Calculated properties

PBE gives potassium zinc arsenide (K4ZnAs2) (space group R-3m) a calculated E_gap of 0.7 eV.

PBE gives hafnium zirconium molybdenum nitride (HfZrMo4N6) (space group P3m1) an a-axis lattice constant of 2.929 angstrom, a unit-cell parameter c of 17.34 angstrom, a volumetric mass density of 9.508 g/cm3, an average nearest-neighbor distance ⟨d_NN⟩ of 2.205 angstrom, a distance from molybdenum to the closest atom in its first coordination shell of 2.176 angstrom and a maximum distance from Mo to its first-shell neighbors of 2.213 angstrom.

MACE-MPA-0 (machine-learned potential) predicts that MnCo6Pt (space group P4/mmm) has a mean atomic volume of 12 Å^3/atom.

PBE+D3 predicts that SnGeSi2O8 (space group P3) ((0001)-plane biaxial strain: +2.4%) has a mean atomic volume of 18 Å^3/atom.

PBE0@PBE gives MgZnSi2O6 (space group Cm) a calculated lowest direct bandgap of 6.392 eV.

PBEsol predicts that yttrium scandium indium nitride (YSc2In3N6) (space group C2/m) (+1.5% biaxial strain in (010), no Poisson relaxation) has a strain energy E_s of 6.811 meV per atom and a mean in-plane stress (negative in compression) of 6.226 GPa.

SevenNet-0 (machine-learned potential) gives MgCdZrGeO6 (space group R3) a Hill-averaged shear modulus G_H of 74.89 GPa, a VRH-averaged elastic modulus E of 195.1 GPa, a C11 of 281.5 GPa, a C12 of 124.7 GPa, a C13 of 109.0 GPa and a C33 of 240.6 GPa.

MS2 gives indium aluminum arsenide (In2AlAs3) (space group Pm) a calculated E_gap of 0.7 eV.